First-principles data

Q: What does DFT-PBEsol give for Mo2AsP (Pmm2) (m/n superlattice, m = 3, n = 3)?
A: The heat of formation is -0.51 eV/atom.

Q: What does SCAN give for MgCdTeSe (P4/mmm) (m/n superlattice, m = 1, n = 1)?
A: The heat of formation is -0.75 eV/atom.

Q: What does DFT-HSE06 give for Sr2Sb2O4BrCl (Pm) (m/n superlattice, m = 1, n = 1)?
A: The heat of formation is -2.11 eV/atom.

Q: What does HSE06+D3(BJ) give for AuSF (C2/m)?
A: The heat of formation is -0.30 eV/atom.

Q: What does MS2 give for Pd2Pb2SeS (Pc) (m/n superlattice, m = 2, n = 2) (remark: doubtful: it includes the strain energy of another functional's geometry)?
A: The heat of formation is -0.35 eV/atom.

Q: What does MACE-MPA-0 (machine-learned potential) give for antiperovskite Sc3InN?
A: The heat of formation is -1.15 eV/atom.

Task: estimate the MACE-MPA-0 (machine-learned potential) result for Co4Ag (R-3m).
Answer: heat of formation 0.22 eV/atom

Task: estimate the SOGGA result for dialuminum tritelluride (I4_1md).
Answer: heat of formation -0.29 eV/atom
Measurements on Al2Te3 (phase not stated) find a formation enthalpy of -78 kcal/mol (298 K, combustion microbomb calorimetry).

Task: estimate the MACE-MPA-0 (machine-learned potential) result for cubic SrNbO3.
Answer: heat of formation -2.91 eV/atom

Task: estimate the DFT (LDA) result for HfAuGeSi (P4/nmm) (remark: doubtful: it includes the strain energy of another functional's geometry).
Answer: heat of formation -0.41 eV/atom

Q: What does DFT-r2SCAN give for Cu2AlGaTe4 (I-4) (m/n superlattice, m = 1, n = 1)?
A: The heat of formation is -0.39 eV/atom.

Q: What does DFT-HSE06 give for PtPdNiAl (Pmmm)?
A: The heat of formation is -0.83 eV/atom.